Calculated properties

When a two-dimensional structure of Sc2F3Br3 in R3 (1-layer) is calculated with PBE+D3(BJ) (remark: doubtful), the E_vac − E_CBM is 3.17 eV. When S_Cl in a sheet of ordered VCl1.5Br1.5 (x_S = 16.7%) is calculated with DFT (PBE) (remark: doubtful: the cells may differ in a second way, such as a distortion that only some of them made, so their differences needn't come from the stated change), the E_vac − E_CBM is 5.89 eV. When the ordered In0.5Ga0.5S (100) surface in Pmn21 (3.8 Å slab) is calculated with HSEsol, the E_vac − E_CBM is 4.31 eV. When GeS2 in Ibam (under -2.4% of biaxial strain in the (001) plane) is calculated with optB88-vdW, the theoretical largest gap near EF is 1.373 eV and the theoretical E_LUMO − E_HOMO is 1.373 eV. When unstrained GeS2 (phase not stated) is measured, the band gap is 3.4 eV. We ran DFT (PBEsol) on the TaMoC2 (11-20) surface in P-6m2 (8.9 Å slab) and found that its D(E) averaged from about 0.2 eV below to about 0.2 eV above EF is 0.558 states/eV per atom. We ran DFT (PBE) on the NbW2 (010) surface in Fmmm (4.6 Å slab) and found that its D(E) averaged from about 0.2 eV below to about 0.2 eV above EF is 1.096 states/eV per atom. We ran r2SCAN meta-GGA on the (11-20) surface of Al2NP in P3m1 (6.9 Å film) and found that its ionisation energy is 5.49 eV. When C_N (site 1 of 3) in HfZrNbN3 in C2 (1 out of 15) is calculated with DFT (PBE), the unit cell dimension a is 5.532 angstrom, the lattice constant b is 9.623 angstrom, the c-axis lattice parameter is 3.201 angstrom, the average distance from the dopant site to its 6 nearest neighbors is 2.249 angstrom and the per-atom volume change ΔV/V0 is 0.426 %. When Janus SnSSe is calculated with PBE+D3(BJ), the mean atomic volume is 24.1 Å³ per atom. We ran vdW-DF-C09 on a two-dimensional structure of 3R-molybdenum diselenide (number of layers: 3) (remark: doubtful) and found that its E_vac − E_CBM is 4.27 eV. We ran DFT-LDA on Pt3SSe5 in R3 (remark: doubtful) and found that its D(E) averaged from about 0.2 eV below to about 0.2 eV above EF is 0.226 states/eV per atom. When v_O (q = 0) in a sheet of PbO (lead(II) oxide) (36 atoms/cell) is calculated with DFT (PBE), the height difference Δz between the highest and lowest atoms is 2.581 angstrom, the avg. 1NN radial relaxation around the defect (+ outward, − inward) is -0.098 angstrom and the largest atomic shift in the host crystal is 0.108 angstrom. When Li2NbBiO6 in R3 is calculated with MACE-MPA-0 (machine-learned potential), the ΘD (elastic) is 332.2 K. When the CoCuAl (110) surface in I4mm (8.0 Å slab) is calculated with WC, the work function is 4.65 eV. When Pb_Bi in CuAu-type LiBi (1 out of 16) is calculated with DFT (PBEsol), the D(E) averaged from about 0.4 eV below to about 0.4 eV above EF is 0.326 states/eV per atom. When a neutral As vacancy in Ge2As2Te5 in P-3m1 (36-atom cell, from the pure elements) is calculated with MS2 (remark: doubtful: it includes the strain energy of another functional's geometry), the ΔEf is 0.75 eV. We ran DFT (PBE) on the (100) facet of N-melilite (Y2Si3N4O3) (3.8 Å slab) and found that its ionisation energy is 4.97 eV. When the (11-20) surface of delafossite CuInO2 in R-3m (6.7 Å film) is calculated with DFT (PBE), the E_vac − E_CBM is 4.48 eV. When zinc-blende BP in F-43m is calculated with HSE06 hybrid DFT, the theoretical largest gap near EF is 1.972 eV and the theoretical E_LUMO − E_HOMO is 1.972 eV. As measured, it has a band gap of 2.0 eV (298 K). When ordered Cs0.5Li0.5AuS in C2/m is calculated with DFT (PBE), the mean atomic volume is 32.9 Å³ per atom. We ran PET-OMAD-S (machine-learned potential) on the (10-11) surface of Mg in R-3m (11.0 Å film) and found that its surface energy γ is 0.64 J m-2. When Mg (P63/mmc) is measured, the mean surface energy is 0.79 J/m². We ran DFT (PBEsol) on the AuInSe2 (11-20) surface in R3m (8.6 Å slab) and found that its ionisation energy is 5.45 eV. We ran DFT (PBE) on Al substituting for Cd in CdHgBr4 in P-4m2 (under +2% of biaxial strain in the (001) plane, 1 in 4) and found that its theoretical largest gap near EF is 1.416 eV and its theoretical E_LUMO − E_HOMO is 0.000 eV. We ran DFT (PBE) on Ge_Sn in SnF2 (stannous fluoride) in P41212 (1 out of 8) and found that its ΔE_sub is 0.52 eV. We ran DFT (PBEsol) on TaVC2 in R-3m and found that its unit cell dimension a is 3.049 angstrom, its c-axis lattice parameter is 14.75 angstrom, its density is 10.74 g cm⁻³, its average nearest-neighbor distance is 2.129 angstrom and its minimum interatomic distance is 2.110 angstrom. When a sheet of Hf4Zr2Se7S5 is calculated with DFT (PBE) (remark: doubtful: it includes the strain energy of another functional's geometry), the formation energy per atom is -1.48 eV atom⁻¹. We ran SCAN on Y_Zr (site 1 of 3) in ordered Hf0.25Zr0.75S2 in Pm (1 out of 6) and found that its theoretical largest gap near EF is 1.325 eV and its theoretical E_LUMO − E_HOMO is 0.000 eV. When a two-dimensional structure of GaS (gallium(II) sulfide) in R-3m (number of layers: 2) is calculated with PBE+D3(BJ), the E_vac − E_CBM is 3.96 eV. We ran SevenNet-l3i5 (machine-learned potential) on FeSbAs in Pmn21 and found that its formation energy per atom is -0.16 eV atom⁻¹. We ran r2SCAN meta-GGA on the ordered Hf0.5Zr0.5O2 (010) surface in Pc (10.5 Å slab) and found that its average nearest-neighbor distance is 2.009 angstrom, its vertical distance between the film's topmost and bottommost nuclei is 10.14 angstrom and its minimum interatomic distance is 1.983 angstrom. When the PbGeCSi (11-20) surface in R3m (7.7 Å slab) is calculated with DFT (PBEsol), the work function is 4.25 eV. We ran revPBE on P_Se in umangite (Cu3Se2) (x_P = 12.5%) (remark: doubtful: the average over energy may be far from the value at the Fermi level itself, and can even change the other way) and found that its D(E) averaged from about 0.4 eV below to about 0.4 eV above EF is 0.537 states/eV per atom.